Computed values

SiGe2Sb3Te9 [Cm] | rev-vdW-DF2 | mass density 6.270 g/cm3 | ⟨dNN⟩ 2.910 Å | cell parameter a 7.145 Å | b-axis lattice constant 12.36 Å | c-axis lattice parameter 10.40 Å | β (conventional cell) 103.3 °
Sc2Au4ZnGa (10-10) surface [R-3m], 5.3 Å film | DFT (PBEsol) | specific surface energy 1.1 J/m^2
GdCu2Si2 (100) surface [I4/mmm], 7.9 Å film | DFT (PBEsol) | specific surface energy 1.8 J/m^2
K2TaNbO6 [Imm2] | GLLB-SC | conduction-band effective mass 0.60 m0
ZnTe [R-3m], atomically thin sheet, 2 layers | DFT-LDA | reciprocal of the direction-averaged inverse hole effective mass 0.218 m0
Sc4PtCu2Ga [R-3m], (10-10) surface, 6.6 Å film | r²SCAN+SOC (remark: doubtful: it includes the strain energy of another functional's geometry) | specific surface energy 1.6 J/m^2
BeZn7Te8 [Amm2], Ga on the Zn site (site 2 of 4), 1 in 14 | PET-OMAD-S (machine-learned potential) | substitution energy E_sub 0.6 eV
MgTiN2 (11-20) surface [R-3m], 7.5 Å film | DFT (PBEsol) | EA 3.7 eV
ZnPSeS2 [C2/m] | r²SCAN+D4 | conduction-band effective mass 0.27 m0
wolframite-type MgWO4, Zn on the W site, 1 in 4 | r²SCAN+D3(BJ) | net magnetic moment of the simulation cell (spin only) 4 Bohr magnetons | maximum local spin moment 0.929 Bohr magnetons
YCuSTe [P2_1/c] | r²SCAN+SOC | formation energy from the elements -1.4 eV/atom
TaNb2MoC2 [P3m1], Sn substituting for Ta, 1 in 4 | DFT (r2SCAN) | cell parameter a 3.106 Å | c-axis lattice parameter 9.876 Å | average distance from the impurity site to the 3 nearest atoms 2.482 Å | volume change per atom 1.010 %
Ru3Sn2S2 [R-3m], neutral H interstitial defect, 28-atom cell, from the pure elements | optB88-vdW (remark: doubtful: it includes the strain energy of another functional's geometry) | defect formation enthalpy ΔHf 0.3 eV
LaCuZnGa2 [I-4m2], neutral Ga vacancy, 25-atom cell, from the pure elements | PET-OMat-S (machine-learned potential) | defect formation enthalpy ΔHf 1.6 eV
Rb2NbI6 [Fm-3m] | PET-OMAD-S (machine-learned potential) | Hill shear modulus 6.71 GPa | Hill-averaged Young's modulus 17.22 GPa | second-order elastic constant C11 18.54 GPa | second-order elastic constant C12 10.62 GPa | second-order elastic constant C44 9.55 GPa | maximum zone-centre vibrational frequency of the computational cell 184.0 cm-1
HfAt4 [P-1], neutral Hf vacancy, 30-atom cell | HISS | theoretical largest gap near EF 1.603 eV | theoretical HOMO-LUMO gap 1.603 eV